rhombohedral Ba2PCl (R-3m, rhombohedral), -0.8% uniaxial strain along [11-20] by DFT (PBEsol) (remark: without LO-TO splitting) => highest phonon wavenumber at q = 0 (without LO–TO splitting) 224 1/cm